First-principles data

Formula; Space group; System; Method; Remark; Result
Ta4CuNiAl4; Amm2; -; PBEsol+DMFT; -; "largest lasting moment of a d shell in the paramagnet 0.054 μB; largest instantaneous moment of a d shell 0.983 μB; mass enhancement of the quasiparticles 1.038"
orthorhombic Hf4NbMo; Cmmm, No. 65; -; PBEsol+DMFT; -; "largest lasting moment of a d shell in the paramagnet 0.105 μB; largest instantaneous moment of a d shell 1.762 μB; mass enhancement of the quasiparticles 1.041"
V2PdAsS4; P-3m1; -; PBEsol+DMFT; -; "largest lasting moment of a d shell in the paramagnet 0.220 μB; largest instantaneous moment of a d shell 1.807 μB; mass enhancement of the quasiparticles 1.279"
tetragonal CaMnRhP2; I-4m2, No. 119; -; PBEsol+DMFT; -; "largest lasting moment of a d shell in the paramagnet 0.425 μB; largest instantaneous moment of a d shell 1.972 μB; mass enhancement of the quasiparticles 1.357"
γ′-Co4N; -; -1.5% isotropic strain within the (111) plane; PBEsol+DMFT; -; "largest lasting moment of a d shell in the paramagnet 1.707 μB; largest instantaneous moment of a d shell 1.916 μB; mass enhancement of the quasiparticles 3.305"
orthorhombic Cs3VO2S2; Imm2, No. 44; -; PBEsol+DMFT; -; "largest lasting moment of a d shell in the paramagnet 0.044 μB; largest instantaneous moment of a d shell 1.574 μB"
HfTi2Sn; Pmmm; -; PBEsol+DMFT; -; "largest lasting moment of a d shell in the paramagnet 0.190 μB; largest instantaneous moment of a d shell 1.656 μB; mass enhancement of the quasiparticles 1.144"
rhombohedral NiSnSb; R-3m, No. 166; -; PBEsol+DMFT; -; "largest lasting moment of a d shell in the paramagnet 0.056 μB; largest instantaneous moment of a d shell 0.959 μB; mass enhancement of the quasiparticles 1.141"
PdP2; C2/c; -; PBEsol+DMFT; -; "largest lasting moment of a d shell in the paramagnet 0.000 μB; largest instantaneous moment of a d shell 0.771 μB"
tetragonal Zr4TiNb3Ge4; I-42m, No. 121; -; PBEsol+DMFT; -; "largest lasting moment of a d shell in the paramagnet 0.160 μB; largest instantaneous moment of a d shell 1.728 μB; mass enhancement of the quasiparticles 1.082"
orthorhombic RuAu; Fddd, No. 70; -; PBEsol+DMFT; -; "largest lasting moment of a d shell in the paramagnet 0.271 μB; largest instantaneous moment of a d shell 1.610 μB; mass enhancement of the quasiparticles 1.296"
tetragonal MnCo2Pd; P4mm, No. 99; -; PBEsol+DMFT; -; "largest lasting moment of a d shell in the paramagnet 3.770 μB; largest instantaneous moment of a d shell 3.887 μB"
ScMnRuSi2; I-4m2; -; PBEsol+DMFT; -; "largest lasting moment of a d shell in the paramagnet 2.596 μB; largest instantaneous moment of a d shell 2.967 μB"
cubic GdFe2; Fd-3m, No. 227; -; PBEsol+DMFT; not the ground state; "largest lasting moment of a d shell in the paramagnet 1.194 μB; largest instantaneous moment of a d shell 2.107 μB; mass enhancement of the quasiparticles 2.610"
tetragonal Ta5NbC4; P4/m, No. 83; under 3 GPa pressure; PBEsol+DMFT; -; "largest lasting moment of a d shell in the paramagnet 0.083 μB; largest instantaneous moment of a d shell 1.663 μB; mass enhancement of the quasiparticles 1.018"
cubic MnCo2Al; Fm-3m, No. 225; -; PBEsol+DMFT; -; "largest lasting moment of a d shell in the paramagnet 3.230 μB; largest instantaneous moment of a d shell 3.456 μB"
tetragonal Sr2NbO4; I4/mmm, No. 139; in the unit cell of Ba2NbO4; PBEsol+DMFT; -; "largest lasting moment of a d shell in the paramagnet 0.433 μB; largest instantaneous moment of a d shell 1.503 μB; mass enhancement of the quasiparticles 1.467"
LaY2TiO; P4/mmm; on the lattice of LaY2ZrO; PBEsol+DMFT; -; "largest lasting moment of a d shell in the paramagnet 0.834 μB; largest instantaneous moment of a d shell 1.831 μB; mass enhancement of the quasiparticles 1.409"
MAX-phase Ti2AlN; -; -; PBEsol+DMFT; -; "largest lasting moment of a d shell in the paramagnet 0.065 μB; largest instantaneous moment of a d shell 1.553 μB; mass enhancement of the quasiparticles 1.167"
rhombohedral NiPtBr6; R-3, No. 148; -; PBEsol+DMFT; not the ground state; "largest lasting moment of a d shell in the paramagnet 1.834 μB; largest instantaneous moment of a d shell 1.891 μB"
trigonal V4As2CN; P-3m1, No. 164; in the unit cell of V4Au2CN; PBEsol+DMFT; -; "largest lasting moment of a d shell in the paramagnet 0.491 μB; largest instantaneous moment of a d shell 1.921 μB; mass enhancement of the quasiparticles 1.415"
orthorhombic NiSi; Pmmn, No. 59; -; PBEsol+DMFT; -; "largest lasting moment of a d shell in the paramagnet 0.000 μB; largest instantaneous moment of a d shell 0.968 μB; mass enhancement of the quasiparticles 1.112"
Ti2AlC; R-3m; -1.5% biaxial strain in the (11-20) plane; PBEsol+DMFT; -; "largest lasting moment of a d shell in the paramagnet 0.033 μB; largest instantaneous moment of a d shell 1.551 μB; mass enhancement of the quasiparticles 1.096"
tetragonal Ta2WV; P4/mmm, No. 123; -; PBEsol+DMFT; -; "largest lasting moment of a d shell in the paramagnet 0.519 μB; largest instantaneous moment of a d shell 1.931 μB; mass enhancement of the quasiparticles 1.228"
cubic ScCo4Zn; F-43m, No. 216; [111] axis strained uniaxially by +3%; PBEsol+DMFT; -; "largest lasting moment of a d shell in the paramagnet 0.595 μB; largest instantaneous moment of a d shell 1.519 μB; mass enhancement of the quasiparticles 2.003"
TaVPt2Al2; P-4m2; -; PBEsol+DMFT; -; "largest lasting moment of a d shell in the paramagnet 0.000 μB; largest instantaneous moment of a d shell 1.926 μB"
orthorhombic CrP; Cmcm, No. 63; -; PBEsol+DMFT; -; "largest lasting moment of a d shell in the paramagnet 0.330 μB; largest instantaneous moment of a d shell 1.909 μB; mass enhancement of the quasiparticles 1.336"
tetragonal Ni5Cd; P4/mmm, No. 123; -; PBEsol+DMFT; -; "largest lasting moment of a d shell in the paramagnet 0.371 μB; largest instantaneous moment of a d shell 1.039 μB; mass enhancement of the quasiparticles 2.345"
orthorhombic RuSi; Pnma, No. 62; -; PBEsol+DMFT; -; "largest lasting moment of a d shell in the paramagnet 0.117 μB; largest instantaneous moment of a d shell 1.436 μB; mass enhancement of the quasiparticles 1.148"
LuCo4Au; F-43m; -; PBEsol+DMFT; -; "largest lasting moment of a d shell in the paramagnet 0.879 μB; largest instantaneous moment of a d shell 1.610 μB; mass enhancement of the quasiparticles 2.615"
tetragonal Hf2Mn; I4/mmm, No. 139; -; PBEsol+DMFT; -; "largest lasting moment of a d shell in the paramagnet 0.532 μB; largest instantaneous moment of a d shell 1.872 μB; mass enhancement of the quasiparticles 1.257"
VCu2; P6/mmm; -; PBEsol+DMFT; -; "largest lasting moment of a d shell in the paramagnet 0.349 μB; largest instantaneous moment of a d shell 1.996 μB; mass enhancement of the quasiparticles 1.384"